| Compound | Symmetry | Case | Functional | Remark | Result |
|---|---|---|---|---|---|
| S3 Se2 Te1 Zr3 | Cm | +1.5% (001) biaxial strain, out-of-plane dimension fixed | r2SCAN+D3(BJ)-ATM | - | calculated minimum vertical band gap 0.635 eV |
| Hf2CrIn | P4/mmm | +2.4% uniaxial strain along [100], other dimensions held | r²SCAN | - | calculated band-gap energy 0.00 eV |
| LaYCN2O2 | P3m1 | at 20 GPa | HSE | - | calculated band-gap energy 5.24 eV |
| Zr₈Co₂FeNi intermetallic | P422 | - | EAM (force field) | doubtful: it relaxed to a cell whose proportions differ from the given one's by over 8% | volume per atom 18.0 A^3/atom |
| Au1 Br2 I2 Tl1 | C2/c | - | TASK | - | CBM effective mass 0.54 m₀ |
| TaPd₃ intermetallic | Pmmn | - | MACE-MPA-0 (machine-learned potential) | - | lowest zone-centre optic mode frequency (negative when imaginary) 78.09 cm^-1 |
| ZnTaPt₂ intermetallic | Pmm2 | - | HSE | - | calculated band-gap energy 0.00 eV |
| ordered MgGeP₀.₅Sb₁.₅ | C2 | - | GGA-PBEsol | - | CBM effective mass 0.07 m₀ |